Simulation summary

WAlO4 (C2/m) by r2SCANh -> calculated energy gap 2.17 eV
Tl2BeSnTe4 (I-42m) by hybrid DFT (HSE06) -> calculated energy gap 1.05 eV
HfRa2O4 (I4/mmm) by hybrid DFT (HSE06) -> calculated energy gap 4.78 eV
SbNH2Cl8 (C2) by r2SCAN+D4 -> calculated energy gap 2.02 eV
VLaN2 (P4/mmm) by DFT (PBE) -> calculated energy gap 0.00 eV
CrPbKF6 (F-43m) by r2SCAN+U -> calculated energy gap 3.57 eV
As5N2S8Br5 (P1) by r2SCAN+D4 -> calculated energy gap 1.33 eV
TiLi4O4 (P-43m) by hybrid DFT (HSE06) -> calculated energy gap 6.38 eV
AuPt (R3m) by DFT (r2SCAN) -> calculated energy gap 0.00 eV [experiment: Au0.5Pt0.5 (alloy): band gap = 0 eV (metallic, no gap)]
ScTl3F6 (P-1) by hybrid DFT (HSE06) -> calculated energy gap 4.66 eV
Ca3SiI2 (P-3m1) by hybrid DFT (HSE06) -> calculated energy gap 0.00 eV
TiCs2O3 (Cmcm) by hybrid DFT (HSE06) -> calculated energy gap 5.11 eV